PBEsol gives La2AsN2 in I4/mmm (at 2 GPa) (remark: doubtful) a density of states within about 0.2 eV of the Fermi energy of 0.861 states/eV per atom.

revPBE predicts that CoNi3Ge2Si2 in Pm has a density of states within about 0.2 eV of the Fermi energy of 0.280 states/eV per atom.

PBEsol gives AgCoAl in I4mm a density of states within about 0.2 eV of the Fermi energy of 0.482 states/eV per atom.

LAK gives AuInSbCl in R3m (at 1.5 GPa) a density of states within about 0.2 eV of the Fermi energy of 0.490 states/eV per atom and a mean carrier speed at the Fermi energy of 5.704 10⁵ m/s.